First-principles data

r2SCAN+rVV10 gives the band of the O-H stretch of weakly hydrogen-bonded OH bonded to Si (one mode per cell) at the reacting site before the step O-H* + Si(nPr)Cl3 → O-SiCl3* + C3H8 on (101) surface of α-cristobalite SiO<sub>2</sub> with 4.9 Q³ silanols/nm² (1.6 nm² cell) (remark: such values missed their lab check in r2SCAN+rVV10; rough for a hydrogen-bonded group) an anharmonic wavenumber (Morse estimate) of 3500 cm-1.